Computed values

LDA predicts that Na3H6TaO7 (R3, no. 146) (remark: doubtful) has a directionally averaged hole effective mass (harmonic mean) of 4.746 m₀.
PBE predicts that Ba2ZrTiO6 (P4/mmm, no. 123) (-0.75% biaxial strain in the (001) plane) (remark: doubtful) has a directionally averaged hole effective mass (harmonic mean) of 1.299 m₀.
AM05 gives AlNbO4 (P-4m2, no. 115) (remark: doubtful) a directionally averaged hole effective mass (harmonic mean) of 1.026 m₀.
PBE gives In5GaP6 (P31m, no. 157) a directionally averaged hole effective mass (harmonic mean) of 0.142 m₀, a Voigt–Reuss–Hill shear modulus of 33.22 GPa, a VRH-averaged elastic modulus E of 84.50 GPa, an elastic stiffness coefficient c11 of 109.5 GPa and an elastic stiffness coefficient c12 of 42.95 GPa.
r2SCAN predicts that GeC3O8 (C2, no. 5) (+4.5% biaxial strain in the (001) plane, other dimensions held) has a directionally averaged hole effective mass (harmonic mean) of 2.160 m₀ and a direction-averaged in-plane stress σip (positive for tension) of 8.207 GPa.
mBJ gives LiNbS3 (R3c, no. 161) a directionally averaged hole effective mass (harmonic mean) of 0.872 m₀.
WC gives CsNaHI (P4mm, no. 99) (remark: doubtful) a directionally averaged hole effective mass (harmonic mean) of 1.701 m₀.
r2SCAN predicts that Sc4InN5 (I4/m) has a directionally averaged hole effective mass (harmonic mean) of 0.452 m₀.